First-principles data

InGaZnO$_{4}$ in the amorphous phase, O atom (neighbours Ga at 1.82 Å (which has 4 O), Zn at 1.93 Å (4 O), In at 2.11 Å (5 O)), quenched structure 4, no defects by r²SCAN (remark: not checked against measurements; a learned potential made the glass) → initial-state O 1s core-level shift (CLS) from the mean O binding energy in the defect-free film -0.17 eV